Task: estimate the PBEsol result for V(Ga)^× in In2GaSb3 (space group Cm, no. 8) (30-atom host supercell, chemical potentials taken from the elemental phases) (remark: doubtful).
Answer: formation enthalpy 1.91 eV

Task: estimate the LDA result for a neutral F vacancy in RbK2H2F (space group I4/mmm) (30-atom cell, from the pure elements) (remark: doubtful: it includes the strain energy of another functional's geometry).
Answer: formation enthalpy 6.80 eV

Q: What does LDA give for V(K)^× (13-fold site) in K2Na2SSe (space group P4mm, no. 99) (24-atom host supercell, chemical potentials taken from the elemental phases) (remark: doubtful: it includes the strain energy of another functional's geometry)?
A: The formation enthalpy is 3.40 eV.

Task: estimate the SevenNet-l3i5 (machine-learned potential) result for Sc(i)^× in Mg2ScSbO6 (space group R3, no. 146) (40-atom host supercell, chemical potentials taken from the elemental phases).
Answer: formation enthalpy 0.18 eV

Task: estimate the r2SCAN+D3(BJ) result for V(Te)^× in Hf2ZrS4Te2 (space group P-3m1, no. 164) (36-atom host supercell, chemical potentials taken from the elemental phases).
Answer: formation enthalpy 3.14 eV

Q: What does MS-B86bl give for V(S)^× (site 3 of 3) in TiSn3S4Te4 (space group Cm, no. 8) (24-atom host supercell, chemical potentials taken from the elemental phases) (remark: doubtful: it includes the strain energy of another functional's geometry)?
A: The formation enthalpy is 0.07 eV.

Q: What does PBEsol give for a neutral H interstitial in Y3Pd2 (space group R-3) (30-atom cell, Y-rich)?
A: The formation enthalpy is -0.95 eV.

Q: What does r2SCAN give for a neutral Ag vacancy (site 1 of 2) in Ag2MnAlS4 (space group I-4) (32-atom cell, from the pure elements)?
A: The formation enthalpy is 1.30 eV.

Q: What does HSE06 give for a neutral Ag vacancy (site 3 of 3) in Ag6TaNbS8 (space group P-4m2) (32-atom cell, from the pure elements) (remark: doubtful: it includes the strain energy of another functional's geometry)?
A: The formation enthalpy is 1.61 eV.

Q: What does PBEsol give for Sc(Y)^× in YSc2Al3N6 (space group P-3m1, no. 164) (48-atom host supercell, chemical potentials taken from the elemental phases)?
A: The formation enthalpy is -1.16 eV.

Q: What does PET-OMat-S (machine-learned potential) give for V(Pb)^× in Cs2Pb2STe2 (space group C2/m, no. 12) (28-atom host supercell, chemical potentials taken from the elemental phases)?
A: The formation enthalpy is 1.13 eV.

Task: estimate the PET-OMat-S (machine-learned potential) result for V(Cd)^× (site 3 of 4) in Cd4Hg2Se3Te3 (space group P3m1, no. 156) (36-atom host supercell, chemical potentials taken from the elemental phases).
Answer: formation enthalpy 2.95 eV

Task: estimate the PBEsol result for Nb(Co)^× (next to 6 Co, 2 Nb, 2 Ni and 2 Ta) in TaNbCo5Ni (space group P4/mmm, no. 123) (32-atom host supercell, chemical potentials taken from the elemental phases).
Answer: formation enthalpy 1.56 eV

Task: estimate the rMS-RPBEl result for Sn(Bi)^× (site 1 of 2) in In12SnBi3 (space group P4/mmm, no. 123) (32-atom host supercell, chemical potentials taken from the elemental phases) (remark: doubtful: it includes the strain energy of another functional's geometry).
Answer: formation enthalpy -0.08 eV

Q: What does PBEsol+D3(BJ) give for V(Al)^× (site 3 of 3) in MgLa2Zn3Al4 (space group P-4m2, no. 115) (30-atom host supercell, chemical potentials taken from the elemental phases) (remark: doubtful: it includes the strain energy of another functional's geometry)?
A: The formation enthalpy is 1.30 eV.

Q: What does r2SCAN give for Nb(Ga)^× in Nb2Co2GaBi (space group I-42d, no. 122) (24-atom host supercell, chemical potentials taken from the elemental phases)?
A: The formation enthalpy is 3.04 eV.

Task: estimate the r2SCAN+SOC result for Sn(Ca)^× (site 2 of 2) in Ca3LaSn12 (space group P4/mmm, no. 123) (32-atom host supercell, chemical potentials taken from the elemental phases) (remark: doubtful: it includes the strain energy of another functional's geometry).
Answer: formation enthalpy 2.69 eV

Task: estimate the r2SCAN result for V(Ta)^× (site 1 of 3) in HfTa5W6 (space group C2/m, no. 12) (24-atom host supercell, chemical potentials taken from the elemental phases).
Answer: formation enthalpy 5.27 eV

Task: estimate the MS0 result for V(Pt)^× (next to 6 Ir and 6 Pt) in Ir4Pt5 (space group I4/mmm, no. 139) (supercell of 27 atoms, under iridium-rich conditions) (remark: doubtful: it includes the strain energy of another functional's geometry).
Answer: formation enthalpy 1.45 eV

Q: What does LDA give for V(S)^× (site 3 of 3) in Cd3Hg3S5Te (space group Cm, no. 8) (36-atom host supercell, chemical potentials taken from the elemental phases) (remark: doubtful: it includes the strain energy of another functional's geometry)?
A: The formation enthalpy is 2.28 eV.

Task: estimate the PBEsol result for Rh(Mg)^× in Mg3RhPd2Ga3 (space group P-62m, no. 189) (27-atom host supercell, chemical potentials taken from the elemental phases).
Answer: formation enthalpy 0.38 eV

Task: estimate the vdW-DF result for V(Cu)^× in Au5Ag2Cu (space group C2/m, no. 12) (32-atom host supercell, chemical potentials taken from the elemental phases) (remark: doubtful: it includes the strain energy of another functional's geometry).
Answer: formation enthalpy 0.27 eV

Q: What does r2SCAN-L give for V(Pb)^× in Pb2FeNbO6 (space group Amm2, no. 38) (30-atom host supercell, chemical potentials taken from the elemental phases) (remark: not the ground state; doubtful: it includes the strain energy of another functional's geometry)?
A: The formation enthalpy is 2.16 eV.

Q: What does HSE06 give for Y(Hf)^× in YHfSb (space group P4/nmm, no. 129) (24-atom host supercell, chemical potentials taken from the elemental phases) (remark: doubtful: it includes the strain energy of another functional's geometry)?
A: The formation enthalpy is 0.02 eV.